Calculated properties

G0W0 from r2SCAN, before the exciton predicts that Zn2AlO2N (Cmc2_1, no. 36) has a theoretical G0W0 band gap without excitonic effects of 3.85 eV.
r2SCAN predicts that the (001) surface of HfNbNi6 (Pmm2) (remark: on the first side of (001), with the saddle 0.16 eV below the gas) has a r2SCAN E_act for surface dissociation of H2O (gas-phase initial state) of 0.00 eV.